m-hafnium oxide, Na_Hf, charge -2, spin 1/2, about C1 symmetry, nucleus: Na with 7 O at 2.20 to 2.45 Å, part of the defect, 2.36 Å from the atom with the most spin
functional: HSE06
remark: this charge is never the stable one; the isotropic part lacks core polarization
principal ²³Na hyperfine value (smallest in size): 0.43 MHz
principal ²³Na hyperfine value (middle in size): 0.48 MHz
principal ²³Na hyperfine value (largest in size): 10.7 MHz